Relaxed structures from a DFT study of SiH4 adsorbed on Ru(0001) precovered with 2.5 acac per nm²

They can include metastable forms and reference structures, such as a clean host or a free molecule. Learned potentials proposed many of the starting structures, and made any amorphous part.

A slab (C20H32O8Ru100Si), relaxed in rev-vdW-DF2 with the first 50 atoms held:
161
Lattice="13.5531 0 0 -6.7765 11.7373 0 0 0 27.5" pbc="T T F"
Ru 0 1.565 6
Ru 2.711 1.565 6
Ru 5.421 1.565 6
Ru 8.132 1.565 6
Ru 10.842 1.565 6
Ru -1.355 3.912 6
Ru 1.355 3.912 6
Ru 4.066 3.912 6
Ru 6.777 3.912 6
Ru 9.487 3.912 6
Ru -2.711 6.26 6
Ru 0 6.26 6
Ru 2.711 6.26 6
Ru 5.421 6.26 6
Ru 8.132 6.26 6
Ru -4.066 8.607 6
Ru -1.355 8.607 6
Ru 1.355 8.607 6
Ru 4.066 8.607 6
Ru 6.776 8.607 6
Ru -5.421 10.955 6
Ru -2.711 10.955 6
Ru 0 10.955 6
Ru 2.711 10.955 6
Ru 5.421 10.955 6
Ru 1.355 0.782 8.138
Ru 4.066 0.782 8.138
Ru 6.777 0.782 8.138
Ru 9.487 0.782 8.138
Ru 12.198 0.782 8.138
Ru 0 3.13 8.138
Ru 2.711 3.13 8.138
Ru 5.421 3.13 8.138
Ru 8.132 3.13 8.138
Ru 10.843 3.13 8.138
Ru -1.355 5.477 8.138
Ru 1.355 5.477 8.138
Ru 4.066 5.477 8.138
Ru 6.777 5.477 8.138
Ru 9.487 5.477 8.138
Ru -2.711 7.825 8.138
Ru 0 7.825 8.138
Ru 2.711 7.825 8.138
Ru 5.421 7.825 8.138
Ru 8.132 7.825 8.138
Ru -4.066 10.172 8.138
Ru -1.355 10.172 8.138
Ru 1.355 10.172 8.138
Ru 4.066 10.172 8.138
Ru 6.777 10.172 8.138
Ru -2.712 6.271 10.244
Ru 0.015 1.561 10.288
Ru 2.72 1.571 10.277
Ru 5.414 1.558 10.289
Ru 8.134 1.564 10.284
Ru 10.847 1.553 10.282
Ru -1.355 3.9 10.272
Ru 1.361 3.907 10.273
Ru 4.069 3.903 10.272
Ru 6.783 3.906 10.275
Ru 9.495 3.902 10.286
Ru 2.722 6.245 10.286
Ru 0.009 6.267 10.263
Ru 5.415 6.257 10.282
Ru 8.123 6.259 10.259
Ru -4.078 8.605 10.262
Ru -1.352 8.597 10.261
Ru 1.354 8.607 10.266
Ru 4.069 8.6 10.284
Ru 6.774 8.61 10.273
Ru -2.698 10.941 10.261
Ru 0.009 10.946 10.273
Ru 5.422 10.949 10.278
Ru -5.426 10.951 10.277
Ru 2.711 10.956 10.279
Ru 4.067 0.748 12.318
Ru 6.76 0.749 12.335
Ru 1.352 0.765 12.33
Ru 12.251 0.772 12.322
Ru 0.007 3.104 12.311
Ru 5.433 3.113 12.314
Ru 4.074 5.436 12.345
Ru 1.348 5.487 12.34
Ru 6.787 5.472 12.305
Ru -0.01 7.828 12.305
Ru 8.113 7.781 12.322
Ru 1.343 10.149 12.295
Ru -4.059 10.2 12.334
Ru 4.059 10.169 12.345
Ru 9.496 0.757 12.404
Ru 8.116 3.119 12.364
Ru 10.874 3.102 12.356
Ru -1.296 5.435 12.356
Ru 9.426 5.448 12.386
Ru -2.701 7.829 12.385
Ru 2.679 7.818 12.365
Ru 5.453 7.788 12.38
Ru -1.342 10.14 12.352
Ru 6.773 10.172 12.375
Ru 2.715 3.104 12.48
H -3.993 8.61 13.372
H -1.288 5.177 14.044
H 9.383 5.27 14.083
Si -2.673 6.254 14.112
H 1.996 7.941 14.137
O -3.914 11.551 14.138
H 6.269 0.702 14.297
O 8.111 2.838 14.426
C 3.663 3.766 14.426
O 3.988 5.067 14.359
C 4.147 8.625 14.449
O 4.072 9.938 14.406
O -1.243 10.015 14.418
C 8.329 1.547 14.513
O 10.941 2.973 14.465
O 1.199 5.444 14.483
O 6.902 9.812 14.462
C 9.636 0.956 14.613
H 5.721 3.06 14.647
C 2.267 3.327 14.625
C 5.41 7.923 14.591
C 10.854 1.708 14.707
C 6.656 8.603 14.823
C 2.903 7.902 14.87
C 7.182 0.687 14.971
H -0.589 1.473 14.989
C 1.3 4.313 15.041
H 5.336 6.911 14.998
H 2.91 11.673 14.998
H 2.178 2.361 15.123
C 4.722 2.941 15.124
H 0.696 11.38 15.125
H 4.461 1.876 15.177
H 3.069 6.859 15.15
H 5.242 11.697 15.289
C 12.027 1.054 15.386
C -3.923 11.179 15.396
H 8.67 8.3 15.549
H 0.834 0.095 15.6
H -2.678 6.309 15.614
H 7.623 6.837 15.631
C -1.754 9.84 15.564
C 7.654 7.93 15.735
H 2.441 8.481 15.689
H -0.614 3.862 15.847
H 6.777 1.117 15.906
H -0.633 8.075 16.008
C -2.981 10.369 16.029
H 4.847 3.343 16.149
C 0.406 4.062 16.222
C -5.055 11.717 16.227
H 11.971 1.314 16.462
C -0.909 9.017 16.511
H 1.999 0.964 16.645
H 0.029 9.553 16.728
H 0.734 3.214 16.836
H 0.352 4.976 16.832
H 7.378 8.178 16.777
H -3.206 10.148 17.073
H -5.286 11.054 17.07
H -1.418 8.795 17.457
